BN (F-43m), in tension along [111], other stresses relaxed by DFT-PBEsol (remark: not checked against measurements) → engineering strain at the peak of the tensile stress–strain curve 10.6 %